DFT results

crystal & space group & functional & result \\
\hline
wolframite-type ScTaO4 & P2/c & DFT-r2SCAN & √⟨u_a²⟩ of Sc at 298 K 0.066 Å; r.m.s. amplitude of vibration of scandium parallel to the b axis at 298 K 0.072 Å; rms thermal displacement of Sc atoms parallel to c at 298 K 0.067 Å; √⟨u_a²⟩ of Ta at 298 K 0.060 Å; r.m.s. amplitude of vibration of tantalum parallel to the b axis at 298 K 0.058 Å; rms thermal displacement of Ta atoms parallel to c at 298 K 0.056 Å \\
LiCoF4 & No. 14 & r2SCAN+U & √⟨u_a²⟩ of F at 298 K 0.106 Å; r.m.s. amplitude of vibration of fluorine parallel to the b axis at 298 K 0.110 Å; rms thermal displacement of F atoms parallel to c at 298 K 0.106 Å \\
FeU2S5 & No. 15 & DFT-r2SCAN & √⟨u_a²⟩ of S at 298 K 0.085 Å; r.m.s. amplitude of vibration of sulfur parallel to the b axis at 298 K 0.092 Å; rms thermal displacement of S atoms parallel to c at 298 K 0.088 Å \\
Y2CrSbO7 & No. 74 & r2SCAN+U & √⟨u_a²⟩ of Y at 298 K 0.067 Å; r.m.s. amplitude of vibration of yttrium parallel to the b axis at 298 K 0.081 Å; rms thermal displacement of Y atoms parallel to c at 298 K 0.077 Å; √⟨u_a²⟩ of Cr at 298 K 0.054 Å; r.m.s. amplitude of vibration of chromium parallel to the b axis at 298 K 0.054 Å; rms thermal displacement of Cr atoms parallel to c at 298 K 0.053 Å \\